Calculated properties

* InGaZnO4 quenched into the amorphous state at 270 K ps⁻¹, O atom (neighbours Ga at 1.80 Å (which has 4 O), Zn at 1.93 Å (5 O), In at 2.10 Å (6 O)), pristine structure from quench run 2: LAK ΔSCF on r²SCAN geometries (remark: not checked against measurements; a learned potential made the glass) ΔBE(O 1s) relative to the O mean in the defect-free film -0.48 eV